Relaxed structures from a DFT study of SiH2Cl2 adsorbed on Si-terminated Mo3Si(110) precovered with 14.8 F per nm²

They can include metastable forms and reference structures, such as a clean host or a free molecule. Learned potentials proposed many of the starting structures, and made any amorphous part.

A slab (Cl2F20H2Mo48Si25), relaxed in rev-vdW-DF2 with the first 32 atoms held:
97
Lattice="11.9807 0 0 -3.9936 11.2955 0 0 0 25" pbc="T T F"
Si 5.99 0 6
Si 9.984 1.412 6
Si 1.997 2.824 6
Si 5.99 4.236 6
Si -1.997 5.648 6
Si 1.997 7.06 6
Si 5.99 8.472 6
Si -1.997 9.884 6
Mo 0.499 0.706 6.865
Mo 3.494 0.706 6.865
Mo -0.499 3.53 6.865
Mo 8.486 3.53 6.865
Mo 4.493 6.354 6.865
Mo 7.488 6.354 6.865
Mo 0.499 9.178 6.865
Mo 3.494 9.178 6.865
Mo 7.987 0.706 7.729
Mo 5.99 2.118 7.729
Mo 3.994 3.53 7.729
Mo 1.997 4.942 7.729
Mo 0 6.354 7.729
Mo -1.997 7.766 7.729
Mo 7.987 9.178 7.729
Mo 5.99 10.589 7.729
Mo 1.498 2.118 8.594
Mo 10.483 2.118 8.594
Mo 6.489 4.942 8.594
Mo 9.485 4.942 8.594
Mo 2.496 7.766 8.594
Mo 5.491 7.766 8.594
Mo -1.498 10.589 8.594
Mo 1.498 10.589 8.594
Si 3.978 1.43 9.41
Si 7.994 2.83 9.45
Si 0.007 4.252 9.422
Si 3.97 5.652 9.431
Si 8.01 7.058 9.43
Si -0.007 8.455 9.421
Si 3.987 9.878 9.45
Si -3.978 11.277 9.41
Mo 9.445 0.659 10.278
Mo 6.53 0.751 10.278
Mo 5.446 3.47 10.395
Mo 2.526 3.592 10.372
Mo 1.464 6.308 10.399
Mo -1.463 6.399 10.399
Mo -2.524 9.116 10.371
Mo 6.535 9.237 10.393
Mo 5.989 6.352 11.026
Mo -0.029 2.115 11.069
Mo 7.912 4.915 11.12
Mo 4.073 7.798 11.129
Mo 0.03 10.592 11.069
Mo 1.997 0.706 11.18
Mo 9.961 3.552 11.174
Mo 2.017 9.153 11.17
Mo 4.455 1.896 11.963
Mo 7.546 2.045 12.033
Mo 0.466 4.713 11.969
Mo 3.519 5.069 11.988
Mo 8.463 7.642 11.988
Mo -0.467 7.993 11.968
Mo 4.434 10.662 12.034
Mo 7.528 10.809 11.96
Si 9.977 1.458 12.826
Si 2.003 11.244 12.823
Si 1.976 2.214 13.232
Si -1.974 10.488 13.228
Si 6.54 4.602 13.288
Si 5.418 8.134 13.303
Si 9.902 4.793 13.37
Si 2.073 7.905 13.366
F 1.9 3.925 13.546
F -1.908 8.775 13.543
F 4.885 4.563 13.684
F 2.566 6.329 13.7
F 9.408 6.367 13.704
F 7.08 8.16 13.673
F 3.553 2.208 13.939
F 6.842 3.068 13.923
F -0.475 5.076 13.915
F 0.469 7.62 13.911
F -3.552 10.5 13.94
F 5.132 9.665 13.955
F 10.301 1.582 14.411
F 1.681 11.092 14.405
F 1.129 1.83 14.533
F 7.003 5.47 14.55
F -1.125 10.869 14.528
F 4.972 7.252 14.559
F 9.358 4.091 14.697
F 2.618 8.604 14.69
H 7.901 1.079 15.409
Si 7.477 1.173 16.824
Cl 5.657 2.135 16.896
Cl 3.316 10.563 17.567
H 8.435 1.93 17.661

A slab (Cl2F20H2Mo48Si25), relaxed in rev-vdW-DF2 with the first 32 atoms held:
97
Lattice="11.9807 0 0 -3.9936 11.2955 0 0 0 25" pbc="T T F"
Si 5.99 0 6
Si 9.984 1.412 6
Si 1.997 2.824 6
Si 5.99 4.236 6
Si -1.997 5.648 6
Si 1.997 7.06 6
Si 5.99 8.472 6
Si -1.997 9.884 6
Mo 0.499 0.706 6.865
Mo 3.494 0.706 6.865
Mo -0.499 3.53 6.865
Mo 8.486 3.53 6.865
Mo 4.493 6.354 6.865
Mo 7.488 6.354 6.865
Mo 0.499 9.178 6.865
Mo 3.494 9.178 6.865
Mo 7.987 0.706 7.729
Mo 5.99 2.118 7.729
Mo 3.994 3.53 7.729
Mo 1.997 4.942 7.729
Mo 0 6.354 7.729
Mo -1.997 7.766 7.729
Mo 7.987 9.178 7.729
Mo 5.99 10.589 7.729
Mo 1.498 2.118 8.594
Mo 10.483 2.118 8.594
Mo 6.489 4.942 8.594
Mo 9.485 4.942 8.594
Mo 2.496 7.766 8.594
Mo 5.491 7.766 8.594
Mo -1.498 10.589 8.594
Mo 1.498 10.589 8.594
Si 0.007 0.006 9.45
Si 4 1.428 9.421
Si 7.964 2.825 9.43
Si 0.024 4.232 9.431
Si 3.987 5.632 9.422
Si 7.98 7.054 9.45
Si 0.015 8.453 9.41
Si 3.978 9.902 9.41
Mo -2.536 9.132 10.277
Mo 6.529 9.224 10.278
Mo 9.439 0.646 10.394
Mo 6.518 0.768 10.371
Mo 5.457 3.484 10.399
Mo 2.529 3.576 10.399
Mo 1.468 6.291 10.372
Mo -1.452 6.413 10.395
Mo 9.985 3.531 11.026
Mo -0.079 2.086 11.128
Mo 8.061 4.967 11.119
Mo 4.024 7.768 11.07
Mo -0.029 10.586 11.07
Mo 1.977 0.73 11.172
Mo 6.013 6.331 11.175
Mo 1.997 9.177 11.179
Mo 4.46 1.891 11.968
Mo 7.512 2.242 11.988
Mo 0.475 4.816 11.989
Mo 3.528 5.17 11.969
Mo 8.428 7.838 12.032
Mo -0.461 7.987 11.964
Mo 4.453 10.369 11.961
Mo 7.548 10.517 12.032
Si 5.999 8.427 12.827
Si -2.003 9.933 12.823
Si 2.022 7.666 13.229
Si 1.974 10.689 13.228
Si 10.553 1.749 13.298
Si 9.431 5.279 13.29
Si 1.919 1.976 13.367
Si 6.07 5.09 13.372
F 5.9 1.106 13.544
F 2.092 5.955 13.545
F 8.892 1.721 13.673
F 6.565 3.515 13.703
F 1.425 3.55 13.702
F -0.894 5.324 13.682
F 3.523 2.261 13.913
F 4.467 4.804 13.915
F 9.122 6.814 13.918
F 0.445 7.676 13.937
F 3.551 10.678 13.94
F 10.844 0.218 13.954
F 5.691 8.308 14.414
F -1.686 10.089 14.409
F 8.97 4.41 14.55
F 2.871 8.049 14.529
F 1.124 10.308 14.528
F 11.001 2.63 14.556
F 1.377 1.278 14.696
F 6.615 5.792 14.696
H 8.119 8.804 15.479
Cl -1.571 7.606 16.795
Si 8.716 8.779 16.834
H -2.895 10.123 17.333
Cl 7.335 7.948 18.106

A slab (Cl2F20H2Mo48Si25), relaxed in rev-vdW-DF2 with the first 32 atoms held:
97
Lattice="11.9807 0 0 -3.9936 11.2955 0 0 0 25" pbc="T T F"
Si 5.99 0 6
Si 9.984 1.412 6
Si 1.997 2.824 6
Si 5.99 4.236 6
Si -1.997 5.648 6
Si 1.997 7.06 6
Si 5.99 8.472 6
Si -1.997 9.884 6
Mo 0.499 0.706 6.865
Mo 3.494 0.706 6.865
Mo -0.499 3.53 6.865
Mo 8.486 3.53 6.865
Mo 4.493 6.354 6.865
Mo 7.488 6.354 6.865
Mo 0.499 9.178 6.865
Mo 3.494 9.178 6.865
Mo 7.987 0.706 7.729
Mo 5.99 2.118 7.729
Mo 3.994 3.53 7.729
Mo 1.997 4.942 7.729
Mo 0 6.354 7.729
Mo -1.997 7.766 7.729
Mo 7.987 9.178 7.729
Mo 5.99 10.589 7.729
Mo 1.498 2.118 8.594
Mo 10.483 2.118 8.594
Mo 6.489 4.942 8.594
Mo 9.485 4.942 8.594
Mo 2.496 7.766 8.594
Mo 5.491 7.766 8.594
Mo -1.498 10.589 8.594
Mo 1.498 10.589 8.594
Si 3.978 1.43 9.41
Si 7.994 2.83 9.45
Si 0.007 4.252 9.422
Si 3.969 5.652 9.431
Si 8.01 7.058 9.43
Si -0.007 8.455 9.421
Si 3.987 9.878 9.45
Si -3.978 11.277 9.41
Mo 9.445 0.659 10.278
Mo 6.53 0.752 10.278
Mo 5.446 3.47 10.395
Mo 2.526 3.593 10.372
Mo 1.464 6.308 10.399
Mo -1.463 6.399 10.399
Mo -2.524 9.116 10.371
Mo 6.535 9.237 10.394
Mo 5.989 6.352 11.026
Mo -0.03 2.115 11.07
Mo 7.912 4.916 11.12
Mo 4.073 7.798 11.129
Mo 0.03 10.592 11.069
Mo 1.997 0.706 11.18
Mo 9.961 3.552 11.174
Mo 2.017 9.153 11.171
Mo 4.455 1.897 11.963
Mo 7.547 2.046 12.032
Mo 0.466 4.713 11.969
Mo 3.519 5.069 11.988
Mo 8.462 7.643 11.988
Mo -0.466 7.993 11.968
Mo 4.434 10.662 12.033
Mo 7.528 10.809 11.96
Si 9.977 1.457 12.826
Si 2.004 11.245 12.824
Si 1.974 2.215 13.231
Si -1.973 10.488 13.228
Si 6.54 4.603 13.288
Si 5.418 8.135 13.303
Si 9.903 4.793 13.37
Si 2.073 7.905 13.366
F 1.899 3.926 13.545
F -1.907 8.775 13.543
F 4.885 4.562 13.683
F 2.567 6.33 13.7
F 9.408 6.367 13.704
F 7.08 8.161 13.673
F 3.552 2.208 13.939
F 6.844 3.068 13.921
F -0.475 5.077 13.915
F 0.469 7.619 13.912
F -3.551 10.5 13.94
F 5.131 9.666 13.955
F 10.296 1.581 14.412
F 1.686 11.096 14.406
F 1.127 1.831 14.532
F 7.003 5.47 14.549
F -1.123 10.869 14.528
F 4.972 7.252 14.559
F 9.358 4.091 14.697
F 2.617 8.605 14.69
H 7.893 1.106 15.452
Si 7.424 1.2 16.853
Cl 5.612 2.179 16.872
Cl 3.22 10.591 17.586
H 8.362 1.947 17.723

A slab (Cl2F20H2Mo48Si25), relaxed in rev-vdW-DF2 with the first 32 atoms held:
97
Lattice="11.9807 0 0 -3.9936 11.2955 0 0 0 25" pbc="T T F"
Si 5.99 0 6
Si 9.984 1.412 6
Si 1.997 2.824 6
Si 5.99 4.236 6
Si -1.997 5.648 6
Si 1.997 7.06 6
Si 5.99 8.472 6
Si -1.997 9.884 6
Mo 0.499 0.706 6.865
Mo 3.494 0.706 6.865
Mo -0.499 3.53 6.865
Mo 8.486 3.53 6.865
Mo 4.493 6.354 6.865
Mo 7.488 6.354 6.865
Mo 0.499 9.178 6.865
Mo 3.494 9.178 6.865
Mo 7.987 0.706 7.729
Mo 5.99 2.118 7.729
Mo 3.994 3.53 7.729
Mo 1.997 4.942 7.729
Mo 0 6.354 7.729
Mo -1.997 7.766 7.729
Mo 7.987 9.178 7.729
Mo 5.99 10.589 7.729
Mo 1.498 2.118 8.594
Mo 10.483 2.118 8.594
Mo 6.489 4.942 8.594
Mo 9.485 4.942 8.594
Mo 2.496 7.766 8.594
Mo 5.491 7.766 8.594
Mo -1.498 10.589 8.594
Mo 1.498 10.589 8.594
Si 3.978 1.43 9.41
Si 7.994 2.83 9.45
Si 0.007 4.252 9.422
Si 3.969 5.652 9.431
Si 8.01 7.058 9.43
Si -0.007 8.455 9.421
Si 3.987 9.878 9.45
Si -3.978 11.277 9.41
Mo 9.445 0.659 10.278
Mo 6.53 0.752 10.278
Mo 5.446 3.47 10.395
Mo 2.526 3.593 10.372
Mo 1.464 6.308 10.399
Mo -1.463 6.399 10.399
Mo -2.524 9.116 10.371
Mo 6.535 9.237 10.393
Mo 5.989 6.352 11.026
Mo -0.03 2.115 11.069
Mo 7.912 4.916 11.12
Mo 4.073 7.798 11.129
Mo 0.03 10.592 11.069
Mo 1.997 0.707 11.18
Mo 9.962 3.552 11.174
Mo 2.017 9.153 11.171
Mo 4.455 1.897 11.963
Mo 7.547 2.045 12.033
Mo 0.466 4.713 11.969
Mo 3.519 5.069 11.988
Mo 8.463 7.642 11.988
Mo -0.467 7.993 11.968
Mo 4.433 10.662 12.034
Mo 7.528 10.809 11.96
Si 9.977 1.457 12.826
Si 2.003 11.245 12.824
Si 1.976 2.214 13.232
Si -1.974 10.488 13.228
Si 6.539 4.604 13.288
Si 5.418 8.135 13.303
Si 9.903 4.793 13.37
Si 2.073 7.905 13.366
F 1.9 3.925 13.545
F -1.909 8.775 13.543
F 4.884 4.563 13.683
F 2.566 6.33 13.7
F 9.408 6.366 13.704
F 7.08 8.16 13.673
F 3.553 2.207 13.939
F 6.843 3.069 13.921
F -0.475 5.076 13.916
F 0.468 7.62 13.912
F -3.552 10.5 13.94
F 5.131 9.666 13.955
F 10.3 1.582 14.411
F 1.682 11.094 14.405
F 1.128 1.831 14.533
F 7.003 5.47 14.549
F -1.125 10.868 14.528
F 4.972 7.252 14.559
F 9.358 4.09 14.697
F 2.617 8.605 14.69
H 7.898 1.084 15.408
Si 7.473 1.188 16.822
Cl 5.657 2.157 16.887
Cl 3.302 10.583 17.575
H 8.434 1.947 17.655

A slab (Cl2F20H2Mo48Si25), relaxed in rev-vdW-DF2 with the first 32 atoms held:
97
Lattice="11.9807 0 0 -3.9936 11.2955 0 0 0 25" pbc="T T F"
Si 5.99 0 6
Si 9.984 1.412 6
Si 1.997 2.824 6
Si 5.99 4.236 6
Si -1.997 5.648 6
Si 1.997 7.06 6
Si 5.99 8.472 6
Si -1.997 9.884 6
Mo 0.499 0.706 6.865
Mo 3.494 0.706 6.865
Mo -0.499 3.53 6.865
Mo 8.486 3.53 6.865
Mo 4.493 6.354 6.865
Mo 7.488 6.354 6.865
Mo 0.499 9.178 6.865
Mo 3.494 9.178 6.865
Mo 7.987 0.706 7.729
Mo 5.99 2.118 7.729
Mo 3.994 3.53 7.729
Mo 1.997 4.942 7.729
Mo 0 6.354 7.729
Mo -1.997 7.766 7.729
Mo 7.987 9.178 7.729
Mo 5.99 10.589 7.729
Mo 1.498 2.118 8.594
Mo 10.483 2.118 8.594
Mo 6.489 4.942 8.594
Mo 9.485 4.942 8.594
Mo 2.496 7.766 8.594
Mo 5.491 7.766 8.594
Mo -1.498 10.589 8.594
Mo 1.498 10.589 8.594
Si 0.007 0.006 9.45
Si 4 1.428 9.421
Si 7.964 2.825 9.43
Si 0.024 4.232 9.431
Si 3.987 5.632 9.422
Si 7.98 7.054 9.45
Si 0.015 8.453 9.41
Si 3.978 9.902 9.409
Mo -2.536 9.132 10.277
Mo 6.529 9.224 10.278
Mo 9.439 0.646 10.394
Mo 6.518 0.768 10.371
Mo 5.457 3.485 10.399
Mo 2.53 3.575 10.399
Mo 1.468 6.291 10.372
Mo -1.452 6.414 10.395
Mo 9.985 3.531 11.025
Mo -0.08 2.086 11.128
Mo 8.062 4.968 11.119
Mo 4.023 7.769 11.07
Mo -0.029 10.586 11.07
Mo 1.977 0.73 11.172
Mo 6.013 6.332 11.175
Mo 1.997 9.177 11.179
Mo 4.461 1.89 11.968
Mo 7.512 2.241 11.988
Mo 0.474 4.816 11.988
Mo 3.527 5.17 11.969
Mo 8.428 7.838 12.032
Mo -0.46 7.987 11.964
Mo 4.453 10.369 11.961
Mo 7.549 10.517 12.032
Si 5.999 8.427 12.828
Si -2.002 9.932 12.823
Si 2.023 7.667 13.23
Si 1.974 10.689 13.228
Si 10.555 1.748 13.298
Si 9.431 5.279 13.29
Si 1.92 1.976 13.367
Si 6.07 5.09 13.373
F 5.901 1.107 13.543
F 2.093 5.955 13.545
F 8.893 1.72 13.673
F 6.565 3.516 13.702
F 1.425 3.55 13.701
F -0.895 5.324 13.682
F 3.524 2.262 13.913
F 4.466 4.804 13.915
F 9.121 6.814 13.919
F 0.446 7.676 13.938
F 3.551 10.678 13.94
F 10.845 0.217 13.955
F 5.69 8.308 14.414
F -1.683 10.091 14.408
F 8.97 4.409 14.549
F 2.872 8.05 14.53
F 1.125 10.309 14.529
F 11.002 2.629 14.556
F 1.379 1.277 14.696
F 6.615 5.792 14.697
H 8.117 8.811 15.488
Cl -1.558 7.631 16.791
Si 8.74 8.819 16.832
H -2.851 10.174 17.286
Cl 7.378 8.036 18.154

A slab (Cl2F20H2Mo48Si25), relaxed in rev-vdW-DF2 with the first 32 atoms held:
97
Lattice="11.9807 0 0 -3.9936 11.2955 0 0 0 25" pbc="T T F"
Si 5.99 0 6
Si 9.984 1.412 6
Si 1.997 2.824 6
Si 5.99 4.236 6
Si -1.997 5.648 6
Si 1.997 7.06 6
Si 5.99 8.472 6
Si -1.997 9.884 6
Mo 0.499 0.706 6.865
Mo 3.494 0.706 6.865
Mo -0.499 3.53 6.865
Mo 8.486 3.53 6.865
Mo 4.493 6.354 6.865
Mo 7.488 6.354 6.865
Mo 0.499 9.178 6.865
Mo 3.494 9.178 6.865
Mo 7.987 0.706 7.729
Mo 5.99 2.118 7.729
Mo 3.994 3.53 7.729
Mo 1.997 4.942 7.729
Mo 0 6.354 7.729
Mo -1.997 7.766 7.729
Mo 7.987 9.178 7.729
Mo 5.99 10.589 7.729
Mo 1.498 2.118 8.594
Mo 10.483 2.118 8.594
Mo 6.489 4.942 8.594
Mo 9.485 4.942 8.594
Mo 2.496 7.766 8.594
Mo 5.491 7.766 8.594
Mo -1.498 10.589 8.594
Mo 1.498 10.589 8.594
Si 0.007 0.006 9.449
Si 4 1.427 9.421
Si 7.964 2.827 9.431
Si 0.024 4.233 9.431
Si 3.988 5.633 9.42
Si 7.98 7.054 9.449
Si 0.015 8.454 9.41
Si 3.979 9.902 9.409
Mo -2.537 9.131 10.278
Mo 6.53 9.225 10.278
Mo 9.439 0.647 10.394
Mo 6.518 0.767 10.371
Mo 5.458 3.484 10.398
Mo 2.53 3.575 10.397
Mo 1.468 6.292 10.371
Mo -1.452 6.413 10.394
Mo 9.984 3.53 11.025
Mo -0.078 2.088 11.126
Mo 8.066 4.973 11.127
Mo 4.026 7.771 11.07
Mo -0.032 10.586 11.072
Mo 1.975 0.727 11.174
Mo 6.012 6.332 11.175
Mo 1.997 9.177 11.178
Mo 4.461 1.891 11.967
Mo 7.512 2.243 11.988
Mo 0.475 4.817 11.988
Mo 3.528 5.168 11.963
Mo 8.427 7.832 12.03
Mo -0.461 7.986 11.962
Mo 4.452 10.37 11.962
Mo 7.546 10.524 12.03
Si 6.004 8.43 12.829
Si -2.012 9.926 12.829
Si 2.02 7.672 13.226
Si 1.969 10.694 13.223
Si 10.55 1.759 13.298
Si 9.417 5.306 13.298
Si 1.919 1.974 13.37
Si 6.068 5.082 13.367
F 5.899 1.109 13.545
F 2.102 5.962 13.535
F 8.89 1.732 13.676
F 6.565 3.511 13.705
F 1.43 3.551 13.695
F -0.904 5.333 13.675
F 10.838 0.228 13.949
F 3.525 2.254 13.905
F 4.459 4.793 13.904
F 0.445 7.676 13.94
F 3.546 10.68 13.939
F 9.127 6.837 13.95
F 5.718 8.314 14.421
F -1.73 10.038 14.421
F 2.87 8.056 14.527
F 1.118 10.311 14.523
F 11.002 2.641 14.553
F 8.966 4.427 14.557
F 1.379 1.276 14.697
F 6.593 5.784 14.7
H 3.893 6.282 16.402
Cl 1.176 5.304 16.629
Cl 3.959 3.448 16.976
Si 3.143 5.32 17.241
H 3.176 5.643 18.686

A slab (F20Mo48Si24), relaxed in rev-vdW-DF2 with the first 32 atoms held:
92
Lattice="11.9807 0 0 -3.9936 11.2955 0 0 0 25" pbc="T T F"
Si 5.99 0 6
Si 9.984 1.412 6
Si 1.997 2.824 6
Si 5.99 4.236 6
Si -1.997 5.648 6
Si 1.997 7.06 6
Si 5.99 8.472 6
Si -1.997 9.884 6
Mo 0.499 0.706 6.865
Mo 3.494 0.706 6.865
Mo -0.499 3.53 6.865
Mo 8.486 3.53 6.865
Mo 4.493 6.354 6.865
Mo 7.488 6.354 6.865
Mo 0.499 9.178 6.865
Mo 3.494 9.178 6.865
Mo 7.987 0.706 7.729
Mo 5.99 2.118 7.729
Mo 3.994 3.53 7.729
Mo 1.997 4.942 7.729
Mo 0 6.354 7.729
Mo -1.997 7.766 7.729
Mo 7.987 9.178 7.729
Mo 5.99 10.589 7.729
Mo 1.498 2.118 8.594
Mo 10.483 2.118 8.594
Mo 6.489 4.942 8.594
Mo 9.485 4.942 8.594
Mo 2.496 7.766 8.594
Mo 5.491 7.766 8.594
Mo -1.498 10.589 8.594
Mo 1.498 10.589 8.594
Si 0.007 0.006 9.449
Si 4 1.427 9.422
Si 7.963 2.827 9.43
Si 0.024 4.233 9.43
Si 3.987 5.632 9.422
Si 7.981 7.054 9.449
Si 0.015 8.453 9.409
Si 3.978 9.902 9.41
Mo -2.536 9.131 10.278
Mo 6.53 9.224 10.278
Mo 9.439 0.647 10.394
Mo 6.518 0.768 10.372
Mo 5.458 3.484 10.399
Mo 2.53 3.575 10.399
Mo 1.469 6.292 10.371
Mo -1.451 6.413 10.394
Mo 9.984 3.53 11.024
Mo -0.078 2.088 11.125
Mo 8.065 4.972 11.126
Mo 4.025 7.769 11.072
Mo -0.031 10.586 11.072
Mo 1.976 0.728 11.174
Mo 6.011 6.332 11.173
Mo 1.997 9.177 11.177
Mo 4.46 1.891 11.968
Mo 7.513 2.243 11.987
Mo 0.475 4.816 11.987
Mo 3.527 5.168 11.968
Mo 8.428 7.831 12.028
Mo -0.459 7.986 11.962
Mo 4.452 10.369 11.962
Mo 7.546 10.524 12.028
Si 6.005 8.431 12.828
Si -2.012 9.925 12.828
Si 2.025 7.665 13.225
Si 1.97 10.693 13.223
Si 10.549 1.756 13.295
Si 9.419 5.304 13.295
Si 1.919 1.975 13.368
Si 6.068 5.085 13.367
F 5.896 1.108 13.545
F 2.092 5.953 13.544
F 8.889 1.73 13.675
F 1.423 3.548 13.703
F 6.564 3.512 13.702
F -0.901 5.33 13.675
F 10.837 0.225 13.947
F 3.524 2.264 13.912
F 4.465 4.799 13.912
F 9.132 6.835 13.946
F 0.447 7.676 13.939
F 3.546 10.679 13.938
F 5.726 8.321 14.42
F -1.73 10.036 14.419
F 2.876 8.047 14.524
F 1.118 10.307 14.521
F 11.001 2.636 14.552
F 8.968 4.424 14.552
F 1.381 1.272 14.694
F 6.609 5.789 14.692
